alpha-Ga₂O₃ [#167], substitutional indium on the gallium site, uncharged; DFT-PBEsol; In self-force constant along the softest principal axis 16.4 eV/Å²; In self-force constant in the principal direction of intermediate stiffness 23.2 eV/Å²; maximum principal value of the onsite force-constant tensor Φii of the indium atom 23.2 eV/Å²